We ran r²SCAN on Li$_{4}$AsCl (R$\bar{3}$m, no. 166) and found that its calculated lowest direct bandgap is 0.817 eV.